## hydroxylated monoclinic HfO2 (-111) facet with 2.3 terminal OH and 2.3 μ-OH groups per nm², surface Hf atom (bonded to 6 O, and to N of the adsorbate; 1.8 Å below the adsorbate-free surface's top heavy atom; one of 2 alike) beside the adsorbed product of the step O-Hf(NMe2)3* + O → O-Hf(NMe2)2(NMeCH2)* + OH (earlier: Hf(NMe2)4 binds at O-H and loses NMe2 as HNMe2), surface coverage 0.76 nm⁻²
PBEsol ΔSCF on r²SCAN+rVV10 geometries results
remark: its lab check passed, but had no case like this; its calibration, in a metal, may not carry over; the product may have lower forms; less sure for a transition metal in a compound
core-level Hf 4f7/2 binding energy (from the vacuum level of the adsorbate-free surface, calibrated to one measured line): 20.86 eV